We ran r2SCAN on W2Mo4Co3Ru intermetallic [Amm2] (remark: doubtful: two programs disagree under PBEsol) and found that its density of states within about 0.4 eV of the Fermi energy is 0.765 states/eV per atom and its maximum spin magnetic moment on a single atom is 1.652 μB.

When the scandium gallium aluminum nitride Sc2GaAl2N5 [I-4m2] is calculated with r2SCAN, the computed E_gap is 2.93 eV.

We ran PBEsol on InPO4 [Cmcm] (on the lattice of BiPO4) (remark: without LO-TO splitting) and found that its maximum zone-center phonon frequency (no LO-TO splitting) is 969 cm-1.

We ran r2SCAN on MoAu intermetallic [Pmmn] and found that its computed E_gap is 0.00 eV.

When AlGa2P2As [P-3m1] (under 1.5 GPa) is calculated with r2SCAN, the V/N is 17.0 A^3/atom.

We ran PBEsol on Hg3STe2 [P3m1] and found that its V/N is 31.3 A^3/atom.

When RhLiKRbH6 [P3m1] is calculated with PBEsol, the conduction-band effective mass is 0.91 m0.

We ran rev-vdW-DF2 on Mn3Pt intermetallic [P63/mmc] (remark: doubtful: it includes the strain energy of another functional's geometry) and found that its E_form is -0.23 eV/atom.